Compound; Case; Theory; Remark; d33 [pm/V]; d31 [pm/V]; d15 [pm/V]; Film piezoelectric modulus d33,f under substrate clamping, along c [pm/V]
wurtzite-structure GaN containing 4.17 at.% lithium and 8.33 at.% titanium relative to total cations; stress-free, one quasi-random Ga42Ti4Li2N48 cell, single domain; HSE06; the same calculation in r2SCAN+rVV10 missed its lab check; 3.1; -1.5; -2.6; 2.24
wurtzite-structure AlN containing 16.7 at.% gallium and 16.7 at.% yttrium relative to total cations; stress-free, one quasi-random Al32Ga8Y8N48 cell, single domain; r2SCAN+rVV10; this method missed its lab check; 8.6; -3.7; -4.4; 5.67